First-principles data

We ran r2SCAN meta-GGA on the (20-1) surface of Mg-Cu-Ga compound Mg3CuGa3 (C2/m, no. 12) and found that its surface energy is 0.76 J/m2.

When the (110) surface of Hf3ZrN2 (Pm) is calculated with r2SCAN meta-GGA, the surface energy is 2.68 J/m2.

When the (11-20) surface of Hf2Sn (P63/mmc) is calculated with r²SCAN+rVV10, the surface energy is 1.61 J/m2.

We ran r²SCAN+rVV10 on the (0001) surface of AlSe (aluminum monoselenide) (P63/mmc, no. 194) and found that its surface energy is 0.12 J/m2.

When the (21-30) surface of 2H delafossite silver aluminate is calculated with r2SCAN meta-GGA, the surface energy is 1.30 J/m2.

When the (001) surface of Y5Cu2Bi (I4/mcm) is calculated with r2SCAN meta-GGA, the surface energy is 0.88 J/m2.

When the (211) surface of Ir3Cu (Pm-3m) is calculated with r2SCAN meta-GGA, the surface energy is 2.35 J/m2.

We ran r2SCAN meta-GGA on the (021) surface of CrB-type HfAl (Cmcm) and found that its surface energy is 1.98 J/m2.

We ran r2SCAN meta-GGA on the (10-12) surface of Ti4NbGe3 (titanium niobium germanide) (P-31m, no. 162) and found that its surface energy is 1.94 J/m2.

When the (311) surface of ScNi4In (F-43m) (no spin) is calculated with r²SCAN+rVV10, the surface energy is 2.20 J/m2.

We ran r²SCAN+rVV10 on the (010) surface of AgHgSbSe2 (P21/m, no. 11) and found that its surface energy is 0.16 J/m2.

When the (100) surface of PbPo (lead polonide) (Fm-3m, no. 225) is calculated with r²SCAN+rVV10, the surface energy is 0.33 J/m2.

We ran DFT (PBEsol) on the (101) surface of Ba-Au-Sn compound Ba3Au4Sn4 (Immm, no. 71) (remark: perhaps lowered by a distortion) and found that its surface energy is 0.65 J/m2.

When the (010) surface of LiGaGe2Te6 (Cc, no. 9) is calculated with r2SCAN meta-GGA (remark: perhaps lowered by a distortion), the surface energy is 0.32 J/m2.

When the (132) surface of MgHg2Se3 (magnesium mercury selenide) (Imm2, no. 44) is calculated with r²SCAN+rVV10, the surface energy is 0.41 J/m2.

We ran r2SCAN meta-GGA on the (100) surface of Cu2ZnSiTe2Se2 (P1, no. 1) and found that its surface energy is 0.40 J/m2.

When the (201) surface of HfZr4O (hafnium zirconium oxide) (C2/c, no. 15) is calculated with r2SCAN meta-GGA, the surface energy is 1.95 J/m2.

We ran r²SCAN+rVV10 on the (021) surface of Sr2Y3Te6 (C2/m) and found that its surface energy is 0.59 J/m2.

We ran r²SCAN+rVV10 on the (11-23) surface of Mg4Se3S (R3m) and found that its surface energy is 0.81 J/m2.

We ran r2SCAN meta-GGA on the (110) surface of Hg3BeSe4 (mercury beryllium selenide) (P-43m, no. 215) and found that its surface energy is 0.23 J/m2.

When the (210) surface of trirutile nickel antimonate is calculated with r²SCAN+U (remark: may be polar), the surface energy is 1.65 J/m2.

We ran r²SCAN+rVV10 on the (201) surface of NaIn2Ga (P4/mmm) and found that its surface energy is 0.52 J/m2.

When the (133) surface of Ca-Ag-Zn compound CaAg10Zn2 (Fmmm, no. 69) is calculated with r2SCAN meta-GGA, the surface energy is 0.98 J/m2.

When the (111) surface of Mn-Pt compound Mn7Pt9 (I4/mmm, no. 139) is calculated with r2SCAN meta-GGA, the surface energy is 1.79 J/m2.

When the (301) surface of K2HgSnTe4 (potassium mercury tin telluride) (I-42m, no. 121) is calculated with r2SCAN meta-GGA, the surface energy is 0.27 J/m2.

We ran r2SCAN meta-GGA on the (10-2) surface of La4Mg3Co2 (P2/m) and found that its surface energy is 0.77 J/m2.

We ran r2SCAN meta-GGA on the (110) surface of Mn2Fe3Al4 (I4/mmm) and found that its surface energy is 1.76 J/m2.

When the (10-10) surface of TmMgGa (P-62m) is calculated with r2SCAN meta-GGA, the surface energy is 1.43 J/m2.

We ran r2SCAN meta-GGA on the (21-30) surface of ThNbSi3 (thorium niobium silicide) (P63/mmc, no. 194) and found that its surface energy is 1.72 J/m2.

We ran r²SCAN+U on the (0001) surface of LiNbO3-type FeScO3 and found that its surface energy is 1.51 J/m2.

We ran r2SCAN meta-GGA on the (110) surface of cubic silver molybdate and found that its surface energy is 0.47 J/m2.

We ran r2SCAN meta-GGA on the (111) surface of HoIrSi2 (holmium iridium silicide) (Cmcm, no. 63) and found that its surface energy is 1.52 J/m2.